Computed values

alpha-quartz silica in P3221, C at the Si position next to H at an interstitial site (C_Si–H_i), total spin moment of 1 μB in the 0 charge state and 0 μB in the -1 charge state, with a metastable structure in the 0 charge state; HSE06 (remark: one charge is never the lowest (negative U)); mass-weighted atomic displacement between the relaxed 0 and -1 charge states: 2.40 amu^½ Å; ΔR_max between charge states 0 and -1: 0.51 Å
hydroxylated monoclinic HfO2(001) slab carrying 7.6 bridging OH groups per square nanometer, band of the O-H stretch of weakly hydrogen-bonded OH bonded to two Hf (one mode per cell) at the reacting site before the step O-H* + O-MoO2Cl* → (O)2MoO2* + HCl (earlier: MoO2Cl2 binds at O-H and loses Cl as HCl), 1.1 nm² supercell; r²SCAN+rVV10 (remark: such values missed their lab check in r2SCAN+rVV10); harmonic frequency: 3733 cm^-1; ν̃_harm with H replaced by ²H: 2718 cm^-1
corundum (alumina), Pt at an interstitial site (Pt_i), total spin moment of 1 μB in the -1 charge state and 0 μB in the -2 charge state, with a metastable structure in the -1 charge state; HISS (remark: one charge is never the lowest (negative U); this method missed its lab check); (−1/−2) charge transition level above the VBM: 5.11 eV; (−1/−2) charge transition level below the CBM: 4.33 eV
amorphous indium gallium oxide with an atomic In:Ga ratio of 1:5, 12 non-hydroxyl O atoms (those within 4 Å of the defect) at interstitial H (charge -1; as a hydroxyl; nearest metals Ga at 2.5 Å, In at 2.7 Å, Ga at 2.7 Å, Ga at 2.9 Å and Ga at 2.9 Å); r2SCAN (remark: not checked against measurements; a learned potential made the glass; metals trap two of the electrons, and in HSE06 such forms are almost never as stable as charge +1; without the cell's charged background, about 0.2 eV higher per unit of positive charge); mean initial-state O 1s core-level shift (CLS) in binding energy vs. the same atoms without the defect: -0.02 eV
AlP in F-43m, cleavage on the (100) plane, cut between atomic planes 1.37 Å apart, with Al outermost on one side and P on the other; r2SCAN; decohesion energy without relaxation at a separation of 1.05 Å beyond the equilibrium interplanar spacing: 2.724 J/m^2; decohesion energy without relaxation at a separation of 1.4 Å beyond the equilibrium interplanar spacing: 3.696 J/m^2; decohesion energy without relaxation at a separation of 1.9 Å beyond the equilibrium interplanar spacing: 4.516 J/m^2; decohesion energy without relaxation at a separation of 2.6 Å beyond the equilibrium interplanar spacing: 4.957 J/m^2; decohesion energy without relaxation at a separation of 3.6 Å beyond the equilibrium interplanar spacing: 5.183 J/m^2
magnesium cadmium telluride Mg3CdTe4 in P-43m, Re at the Mg position (ReMg), chemically ordered alloy; HSE06; dNN(Re–Te) at q = +2: 2.58 Å; off-centre displacement of the Re atom at charge +2: 0.01 Å; dNN(Re–Te) at q = +1: 2.68 Å; off-centre displacement of the Re atom at charge +1: 0.01 Å; dNN(Re–Te) at q = 0: 2.76 Å; off-centre displacement of the Re atom at charge 0: 0.00 Å
amorphous In-Ga-Zn oxide (In:Ga:Zn = 10:1:1), In atom (bonded to 5 O; 3.67 Å from the defect) at interstitial H (charge -1; as H on metal; nearest metals In at 1.8 Å, Ga at 2.3 Å, In at 2.9 Å, In at 2.9 Å and In at 3.7 Å); r2SCAN (remark: not checked against measurements; a learned potential made the glass; usually not the lowest form at this charge; without the cell's charged background, about 0.2 eV higher per unit of positive charge; with the core hole its sign may differ); initial-state In 1s core-level binding energy shift relative to the In average in the defect-free film: -0.14 eV; initial-state chemical shift of the In 1s XPS binding energy from the same atom's defect-free value: -0.20 eV
amorphous indium zinc oxide with an atomic In:Zn ratio of 1:5, O atom (bonded to 4 Zn; 2.72 Å from the defect) at an O vacancy holding two H (charge 0; as two H on metals; the missing O was bonded to 4 Zn; nearest metals Zn at 1.7 Å, Zn at 2.0 Å, Zn at 2.1 Å, Zn at 2.6 Å and In at 3.1 Å); HSE06 on r²SCAN geometries (remark: such values missed their lab check; a learned potential made the glass); ¹⁷O quadrupole coupling constant (C_Q): -2.18 MHz
a free-standing (011) film of 8 cation layers cut from monoclinic (P21/c) Hf0.5Zr0.5O2, Hf and Zr in alternate planes, with 3 HF taken up on each face per 38 Å² cell; r²SCAN+rVV10 (remark: not checked against measurements; sensitive to the arrangement of H); mean length of the bonds from μ_3-OH to cations on the lower-vacuum-level face: 2.28 Å; average partial charge (Bader) on OH attached to 3 cations on the face where the vacuum level is lower: -0.69 e; average bond length of H2O bonded to 1 cation on the surface with the lower vacuum level: 2.28 Å; average net Bader charge of H2O with 1 cation neighbor at the lower-vacuum-level surface: 0.06 e
SiClI3* → SiI3* + Cl* on the Si-terminated (10-11) surface of hexagonal MoSi2; rev-vdW-DF2 (remark: not checked against measurements; the surface itself rearranges; an adsorbate has partly split); reaction energy for separately adsorbed reactants and products: -1.47 eV
PhNH2 on bare Re(0001), 0.95 intact molecules per nm²; vdW-DF2; shortest interfacial N-Re bond, adsorbate N to substrate Re: 2.47 Å
Nb4N3 in I4/mmm, Os migration by the interstitial mechanism; RPBE on r²SCAN geometries (remark: not checked against measurements); Em in the (001) plane: 2.61 eV; upper limit on the migration energy for diffusion in all three dimensions: 3.21 eV; dissolution energy of Os at the rate-limiting saddle point (reference: bulk osmium): 8.68 eV
fluorinated w-ZnO(10-10), 11.9 F nm⁻², C atom (bonded to H and 2 C) of intact adsorbed acetylacetone (enol), surface coverage 0.75 nm⁻²; HSE06 ΔSCF on r²SCAN+rVV10 geometries (remark: its lab check passed, but had no case like this; the surface is metastable, as it has a lower form; at best metastable, as a reacted form is lower; a bond of the surface opens); C 1s core-level binding energy (CLBE, from the surface's pre-adsorption vacuum level, aligned to one measured peak): 291.38 eV
reaction Al(iPr-amd)I2* → Al(iPr-amd)I* + I* on Al/Cu-terminated θ-CuAl2(101), iPr-amd: N,N'-diisopropylacetamidinate; optB88-vdW//rev-vdW-DF2 (remark: this method puts whole depositions too far uphill); reaction energy for separately adsorbed reactants and products: -0.40 eV
clean Mo(100) surface after uptake of 1.3 H atoms/nm², surface unit cell of 0.79 nm²; r²SCAN+rVV10 (remark: r2SCAN+rVV10's magnetism here may be an artefact); q_H from Bader charge analysis, averaged over added H with 2 Mo in the first coordination shell: -0.49 e; mean length of the H-Mo bonds formed by added H with Mo coordination number 2: 1.917 Å
SiF2I2/NiSi(010) (Ni/Si-terminated, axis convention b < a < c); rev-vdW-DF2 (remark: this method missed its lab check); adsorption energy E_ads (negative = bound): -0.63 eV; formation energy referenced to gas-phase HF, SiH4, HI and H2: -4.39 eV
reaction HfH(cyclo[CCHCHCHCH])Cp(NH)* → HfHCp(NH)* + cyclo[CCHCHCHCH]* on Hf/N-terminated HfN(100); rev-vdW-DF2 (remark: this method puts whole depositions too far uphill); reaction energy for separately adsorbed reactants and products: 0.67 eV
In-Ga-Zn oxide (amorphous, 5:1:3 metal atomic ratio), O atom (bonded to 1 In, 1 Ga and 1 Zn at 1.82 to 2.17 Å) (the higher in coupling of 2 such), undefected host, quenched structure no. 6; LAK on r²SCAN geometries (remark: such values missed their lab check; a learned potential made the glass); ¹⁷O quadrupole coupling constant (C_Q): 5.47 MHz
reaction Ru(EtCp)(dmpd)* → Ru(EtCp)* + dmpd* on Ru(10-15), dmpd: 2,4-dimethylpentadienyl; RPBE//rev-vdW-DF2; ETS − EIS, with the adsorbed reactant as initial state: 0.14 eV; apparent activation energy relative to the gas-phase reactant: -1.40 eV
an extra O atom in amorphous Ru50Zr50, in one cell, at the most stable site, with nearby atoms Zr 2.09, Zr 2.14, Zr 2.16, Zr 2.17 Å away, without zero-point energy; r2SCAN (remark: not checked against measurements; a most stable site has a host atom moved to another place, and a lower one may have been missed; a learned potential made the glass); energy change per atom on dissolving from triplet O2 gas into the most stable site: -5.35 eV
a Ge dangling bond (backed by two Si and one Ge) near the interface of SiO2 on relaxed Si0.5Ge0.5(001), 0.5 Å into the Si0.5Ge0.5 from interface 2, total charge 0, reaction: Ge-H + HF → Ge-F + H2; r²SCAN + transition-state theory with a kT/h prefactor (remark: one path at one site in one model; the products have a lower arrangement; not checked against measurements); log10(k_reverse [s⁻¹]) at 125 °C, incl. ZPE: 0.4; log10(k_reverse [s⁻¹]) at 400 °C, incl. ZPE: 5.7
Nb2N (diniobium nitride) in P-31m, Bi impurity, chemical potentials bounded by the elemental phases or spontaneous vacancy formation, competing compounds not considered; RPBE on r²SCAN geometries (remark: the same calculation in r2SCAN missed its lab check; this route is in doubt); activation energy for Nb-vacancy-mediated diffusion at equilibrium under Nb-rich conditions, referenced to the most stable site: 5.10 eV; Q (V_Nb mechanism, equilibrium, N-rich, from the most stable site): 3.89 eV
monoclinic-phase HfO2 (P21/c) with 6.25% of anion sites occupied by Se, Hf32O60Se4 supercell, cell shape and volume relaxed to zero stress; LDA; direction-averaged clamped-strain static permittivity: 20.4; smallest principal component of the clamped static dielectric tensor: 17.0; intermediate principal low-frequency dielectric constant at constant strain, ionic plus electronic: 21.1; highest principal static k value at fixed strain: 23.0
the reactant complex of the gas-phase protolysis W(CH3O)2Cl3 + CH3OH → W(CH3O)3Cl2 + HCl, doublet; PBE0-D3(BJ)//ωB97X-D3(BJ) (remark: not checked against measurements; strong spin-orbit coupling is left out); enthalpy relative to the separated reactants at 298 K: -88.1 kJ mol⁻¹